Calculated properties

Task: estimate the r2SCAN result for Al₅LiSb₄Te₂ in C2.
Answer: formation energy per atom -0.43 eV/atom

Q: What does r2SCAN give for TcCu49Ge6 in Pm?
A: The formation energy per atom is 0.03 eV/atom.

Task: estimate the r2SCAN result for I₄MgSn in P2₁/m.
Answer: formation energy per atom -0.87 eV/atom

Task: estimate the r2SCAN result for spinel MgO₄V₂ in Fd3̄m.
Answer: formation energy per atom -2.76 eV/atom

Q: What does r2SCAN give for GeKO₆Rh₂ in P2₁/m?
A: The formation energy per atom is -1.38 eV/atom.

Task: estimate the r2SCAN result for Pd₇Te in Fm3̄m.
Answer: formation energy per atom -0.12 eV/atom

Task: estimate the r2SCAN+rVV10 result for Te₅TlZr₄ in P6̄m2.
Answer: formation energy per atom -0.95 eV/atom

Q: What does r2SCAN give for Au₁₂Ti in Im3̄?
A: The formation energy per atom is -0.08 eV/atom.

Task: estimate the r2SCAN result for B₂Ca₂ClN₄Y in P3̄m1.
Answer: formation energy per atom -1.68 eV/atom

Task: estimate the r2SCAN result for Mo₁₅O₄₇Pt in P1.
Answer: formation energy per atom -1.96 eV/atom

Task: estimate the r2SCAN result for ordered NiSn₀.₅Ge₀.₅ in Pmmn.
Answer: formation energy per atom -0.22 eV/atom

Q: What does HSE06 give for SVPO in C2/m?
A: The formation energy per atom is -1.72 eV/atom.

Task: estimate the r2SCAN+rVV10 result for Au₇F₄₈GeSb₇Tc in P1.
Answer: formation energy per atom -2.01 eV/atom

Q: What does r2SCAN give for Ge₂Hf₃ in Cmmm?
A: The formation energy per atom is -0.47 eV/atom.

Q: What does r2SCAN+rVV10 give for K4SnS4 in P21 (no spin)?
A: The formation energy per atom is -1.24 eV/atom.

Q: What does PBEsol give for B₂N₂PbZr₄ in P6̄m2?
A: The formation energy per atom is -1.23 eV/atom.

Q: What does r2SCAN+rVV10 give for Ge13As4Te2 in Fd-3m?
A: The formation energy per atom is 0.10 eV/atom.

Q: What does r2SCAN+rVV10 give for Ni₂SbSn in Pmma?
A: The formation energy per atom is -0.27 eV/atom.

Q: What does r2SCAN give for As₃Be₂Ge₂P in C2?
A: The formation energy per atom is -0.27 eV/atom.

Task: estimate the r2SCAN result for Al₇NbO₄₈Ta₁₆ in Fmm2.
Answer: formation energy per atom -3.04 eV/atom

Task: estimate the r2SCAN+rVV10 result for AsBrSe in P2₁/c.
Answer: formation energy per atom -0.27 eV/atom

Task: estimate the r2SCAN result for BaO₈Y₅ in Pmn2₁.
Answer: formation energy per atom -3.56 eV/atom

Q: What does r2SCAN give for Ba₃H₅I in Cmcm?
A: The formation energy per atom is -0.91 eV/atom.

Task: estimate the r2SCAN result for Ca3Zn3Te2O12 in Ia-3d.
Answer: formation energy per atom -2.10 eV/atom